Simulation summary

At the r²SCAN level, YSc4N5 (space group I4/m, #87) shows a formation energy of -2.13 eV per atom.

At the PBEsol level, AgAuIn2Te4 (space group I-42m, #121) shows a formation energy of -0.19 eV per atom.

At the LDA level, ordered PbZr0.5Ti0.5O3 (space group P4mm, #99) shows a formation energy of -2.70 eV per atom.

At the HSE06 level, SrSc2ZrO6 (space group P4/mmm, #123) shows a formation energy of -2.98 eV per atom.

According to MS2, SnHf2S5Te (space group P3m1) (remark: doubtful: it includes the strain energy of another functional's geometry) has a formation energy of -0.90 eV per atom.

According to r²SCAN, Ta2Mo5 (space group R-3m, #166) has a formation energy of -0.15 eV per atom.

At the optB86b-vdW level, TaSn4S6Se4 (space group P3m1, #156) (remark: doubtful: it includes the strain energy of another functional's geometry) shows a formation energy of -0.54 eV per atom.

According to HSE06, ordered Mg0.2Hg0.8Se0.2Te0.8 (space group Imm2, #44) has a formation energy of -0.46 eV per atom.

At the r²SCAN level, HfVW2N2 (space group Amm2, #38) shows a formation energy of -0.61 eV per atom.

According to r²SCAN, ScMnC2 (space group P4/nmm, #129) (remark: doubtful) has a formation energy of -0.36 eV per atom.

At the PBEsol level, ZrPt8 (space group I4/mmm) shows a formation energy of -0.51 eV per atom.

According to rev-vdW-DF2, TaW2MoSe8 (space group Imm2) has a formation energy of -0.64 eV per atom.

According to HSE06, NaVBr6 (space group F-43m, #216) has a formation energy of -0.93 eV per atom.

According to PBEsol, Sc4C3P (space group R-3m) has a formation energy of -0.53 eV per atom.

At the PBEsol+D3 level, SrZnSi2O6 (space group R-3, #148) shows a formation energy of -2.77 eV per atom.

At the vdW-DF2 level, Nb5CrN6 (space group C2/m) (remark: not the ground state; doubtful: it includes the strain energy of another functional's geometry) shows a formation energy of -0.75 eV per atom.